According to r²SCAN, PdY (Pnma, No. 62) (remark: another defect is cheaper) has a formation energy E_f of the most favorable swap defect between two different elements of 2.97 eV.
According to r²SCAN, Cu2SiSe3 (Imm2) (elements: metals) has a formation energy E_f of the most favorable swap defect between two different elements of 1.46 eV.
At the r²SCAN level, Zr2N2Te (P42/nmc, No. 137) (elements: metals) (remark: another defect is cheaper) shows a formation energy E_f of the most favorable swap defect between two different elements of 9.98 eV.
According to r²SCAN, Co2ZnB2 (Cmmm) (elements: metals) has a formation energy E_f of the most favorable swap defect between two different elements of 1.99 eV.
At the r²SCAN level, FeMn2Sr8N8 (C2/m, No. 12) shows a formation energy E_f of the most favorable swap defect between two different elements of 0.77 eV.
At the r²SCAN level, ZrInCuS3 (Pnma, No. 62) (elements: metals) shows a formation energy E_f of the most favorable swap defect between two different elements of 1.57 eV.
According to r²SCAN+rVV10, TlScS2 (R-3m) (elements: metals) has a formation energy E_f of the most favorable swap defect between two different elements of 3.83 eV.
At the r²SCAN+rVV10 level, TaMn2Se6 (C2/m, No. 12) shows a formation energy E_f of the most favorable swap defect between two different elements of 0.05 eV.
At the r²SCAN+rVV10 level, RaAg2GeS4 (I222) (elements: metals) (remark: another defect is cheaper) shows a formation energy E_f of the most favorable swap defect between two different elements of 1.44 eV.
According to r²SCAN, AlB3C3 (R-3c) (elements: metals) has a formation energy E_f of the most favorable swap defect between two different elements of 1.94 eV.
At the r²SCAN level, SrCo2Al9 (P6/mmm) (elements: metals) shows a formation energy E_f of the most favorable swap defect between two different elements of 3.66 eV.
At the r²SCAN level, Ba2TeSe5 (Cmm2, No. 35) (elements: metals) shows a formation energy E_f of the most favorable swap defect between two different elements of 2.91 eV.
According to r²SCAN, K2ZnZrS4 (Cm) (elements: metals) has a formation energy E_f of the most favorable swap defect between two different elements of 1.75 eV.
At the r²SCAN level, La2Sr29O32 (Cmmm, No. 65) (elements: metals) shows a formation energy E_f of the most favorable swap defect between two different elements of 0.10 eV.
According to r²SCAN+rVV10, LiTmZrSe4 (P4122) (elements: metals) has a formation energy E_f of the most favorable swap defect between two different elements of 0.13 eV.
According to r²SCAN, La3Si2 (P4/mbm) (elements: metals) (remark: another defect is cheaper) has a formation energy E_f of the most favorable swap defect between two different elements of 2.50 eV.
According to HSE06, ZnCu2GeO4 (P2/c, No. 13) has a formation energy E_f of the most favorable swap defect between two different elements of 0.99 eV.
According to r²SCAN, CuTmBaS3 (Cmcm, No. 63) (elements: metals) (remark: another defect is cheaper) has a formation energy E_f of the most favorable swap defect between two different elements of 3.05 eV.
According to r²SCAN, Sc2FeCo5B2 (P4/mbm) (elements: metals) has a formation energy E_f of the most favorable swap defect between two different elements of 1.09 eV.
At the r²SCAN level, HfMnAs2 (P-3m1) (elements: metals) shows a formation energy E_f of the most favorable swap defect between two different elements of 0.94 eV.
According to r²SCAN, Co8Mn3Si5 (Pm-3m, No. 221) has a formation energy E_f of the most favorable swap defect between two different elements of -0.03 eV.
At the r²SCAN0 level, LiLa3CdO6 (R-3c) (elements: metals) shows a formation energy E_f of the most favorable swap defect between two different elements of 1.01 eV.
At the r²SCAN+rVV10 level, Ba4PtSe3 (I4/mmm) (elements: metals) (remark: another defect is cheaper) shows a formation energy E_f of the most favorable swap defect between two different elements of 7.54 eV.
At the r²SCAN level, Sn4Ni5Zr4 (P-43m, No. 215) (elements: metals) (remark: another defect is cheaper) shows a formation energy E_f of the most favorable swap defect between two different elements of 3.40 eV.
At the r²SCAN level, BaAg2SiS4 (I-42m) (elements: metals) (remark: another defect is cheaper) shows a formation energy E_f of the most favorable swap defect between two different elements of 1.96 eV.
At the r²SCAN level, Ni3Sc (R-3m, No. 166) shows a formation energy E_f of the most favorable swap defect between two different elements of 1.67 eV.
According to r²SCAN, MoTi4N4 (I4/m, No. 87) has a formation energy E_f of the most favorable swap defect between two different elements of 1.26 eV.
At the r²SCAN level, CdCu2GeSe2S2 (C2, No. 5) shows a formation energy E_f of the most favorable swap defect between two different elements of 0.32 eV.
According to r²SCAN, CoZrSi (Pnma, No. 62) (elements: metals) has a formation energy E_f of the most favorable swap defect between two different elements of 2.44 eV.
According to r²SCAN, Co5MnHf2B2 (P4/mbm, No. 127) (elements: metals) has a formation energy E_f of the most favorable swap defect between two different elements of 0.87 eV.
At the r²SCAN level, Mg2BaSb2 (P-3m1, No. 164) (elements: metals) shows a formation energy E_f of the most favorable swap defect between two different elements of 3.11 eV.
At the r²SCAN level, IrFe (Pm-3m, No. 221) shows a formation energy E_f of the most favorable swap defect between two different elements of 1.98 eV.